DFT results

Formula  Symmetry  Method  Result
NiCo₂Si₂  Pmma, #51  r2SCAN  ρλ product along the least favorable axis 30.8 ×10⁻¹⁶ Ω m²; current spin polarisation P -3 %
Co₅TaTi₆  Immm, #71  r2SCAN  ρλ product along the least favorable axis 21.6 ×10⁻¹⁶ Ω m²; current spin polarisation P 18 %
AlNb₂B₆  P6/mmm, #191  r2SCAN  ρλ product along the least favorable axis 14.7 ×10⁻¹⁶ Ω m²
Pt₂Ni₆LaCaB₂  P6/mmm, #191  r2SCAN  ρλ product along the least favorable axis 22.6 ×10⁻¹⁶ Ω m²